Computed values

VCoSi [#62] by PBE => DOS within ~0.4 eV of E_F 0.789 states/eV per atom
RbAgF₃ [I4/mcm, #140], substitutional potassium on the rubidium site, substitution level 1/6 by PBEsol => length of lattice vector a 6.150 Å, length of lattice vector c 8.639 Å, mean dopant–neighbour distance over the 12 closest atoms 3.047 Å, ΔV_atom/V_atom -0.398 %
GeSi2N4 [#160], Ge-site Al (Al_{Ge}) (4-fold site), 1/4 substitution by LAK => calculated largest gap near E_F 3.760 eV, calculated electronic gap between occupied and empty levels 0.000 eV
MnP-type PtSi, neutral Si self-interstitial (Si_{i}), 32-atom host supercell, Si-rich regime by PBEsol => energy of formation 4.83 eV